triclinic C4H10Br2AuN10 [#2] by rVV10 (remark: doubtful: two programs disagree under rVV10) -> calculated VBM–CBM gap 0.0 eV
hexagonal Zr2NiSbP [#194], +2.4% biaxial strain in the (0001) plane by v2-sregTM -> calculated VBM–CBM gap 0.0 eV
monoclinic InGaAl8As4P6 [#6], -0.75% biaxial strain in the (001) plane by r2SCAN50 -> calculated VBM–CBM gap 4.2 eV
rhombohedral rubidium potassium copper arsenide (Rb2KCu3As2) [#166] by HSE06 hybrid DFT -> calculated VBM–CBM gap 2.1 eV
Pt4Zn3Al [I4/mmm] by r2SCAN+SOC -> calculated VBM–CBM gap 0.0 eV
monoclinic platinum palladium nickel germanide (PtPd2NiGe4) [#6] by HSE06 hybrid DFT -> calculated VBM–CBM gap 0.0 eV
monoclinic C4H10Cl2N10Zn [#15], at 12 GPa by HISS -> calculated VBM–CBM gap 6.3 eV
trigonal SiC (carborundum) [#156], +1.5% shear strain between [11-20] and [0001] by HSE06 hybrid DFT -> calculated VBM–CBM gap 2.6 eV; vs expt.: unstrained SiC (4H): band gap 3.2 eV (approximate value)
tetragonal LuScH4F2 [#139] by HSE12s -> calculated VBM–CBM gap 4.0 eV
hexagonal intermetallic TiCu3Al2 [#194] by r2SCAN meta-GGA -> calculated VBM–CBM gap 0.0 eV
trigonal Mo2Pt2Se7Te [#156] by rev-vdW-DF2 -> calculated VBM–CBM gap 0.0 eV
CuAu-ordered Ga2PAs [#115], -2% biaxial strain in the (001) plane by HSE06@PBE -> calculated VBM–CBM gap 1.6 eV; vs expt.: unstrained GaP0.5As0.5 (alloy, F-43m): band gap 2.05 eV
trigonal calcium iridium rhodium oxide (CaIrRhO6) [#162] by SOGGA -> calculated VBM–CBM gap 0.0 eV
monoclinic Mo3Se2S2Te2 [#8], at 3 GPa by r2SCAN+rVV10 -> calculated VBM–CBM gap 0.6 eV
Ge2Bi2Te5 [Cm] by GGA-PBEsol (remark: doubtful: the gap is so narrow that the bands may be crossed or inverted) -> calculated VBM–CBM gap 0.1 eV
rhombohedral AsN9 [#148], on the lattice of SbN9 by MVS -> calculated VBM–CBM gap 3.9 eV